Calculated properties

| compound | symmetry | functional | hull distance [meV/atom] | cohesive energy (E_coh) [eV atom⁻¹] | mass per unit volume [g/cm^3] | spin-orbit-corrected formation energy per atom [eV atom⁻¹] | lab value |
|---|---|---|---|---|---|---|---|
| Pu2ScBr6 | C2/m | r2SCAN+rVV10 | 42 | 4.05 | 6.19 | -1.725 | - |
| chalcopyrite GaCuTe2 | I-42d | r2SCAN+rVV10 | 0.0 | 3.36 | 6.00 | -0.311 | cohesive energy 3.239 eV per atom (heat of atomization), density 5.95 g/cm³ (chalcopyrite, 298 K), formation enthalpy -168.2 kJ/mol |